Computed values

Within r2SCAN+U, BiMg30MnO32 (P4/mmm) is found to have a size of the spin moment per manganese atom with spin-orbit interaction included of 4.19 Bohr magnetons.

Ba2NpO2(PO4)2 (C2/m, monoclinic) was studied in DFT-r2SCAN, where its size of the spin moment per neptunium atom with spin-orbit interaction included equals 0.75 Bohr magnetons and its total spin mag. moment incl. SO coupling equals 0.94 μB per formula unit.

ZrTi5Sn3 (P63/mcm, hexagonal) was studied in DFT-r2SCAN, where its size of the spin moment per zirconium atom with spin-orbit interaction included equals 0.18 Bohr magnetons.

Tl2RuCl6 (I4/mmm, tetragonal) was studied in r2SCAN+rVV10, where its size of the spin moment per ruthenium atom with spin-orbit interaction included equals 1.27 Bohr magnetons.